Crystal  Symmetry  Case  Theory  Remark  Density of states within about 0.2 eV of the Fermi energy [states/eV per atom]
LaIr(10-10)  P6_3/mmc  7.7-Å-thick slab  HSE  -  0.341
Ir  -  film, in (0001) orientation,, approx. thickness 13 Å, Ru instead of the outermost Ir  GGA-PBEsol  -  1.117
Ir4Pt5  I4/mmm  -  GGA-PBEsol  -  1.541
ScNiAl2  -  (001) film, about 13 Å thick, with Ga for the outermost Al  HISS  doubtful: the average over energy may be far from the value at the Fermi level itself, and can even change the other way  0.359